{"compound": "RbSrCl3", "space_group": "R-3", "system": "(0001) surface", "method": "HSE06, as a correction to r2SCAN", "electron affinity by HSE06 [eV]": 0.69, "ionisation energy by HSE06 at the most stable face [eV]": 7.26}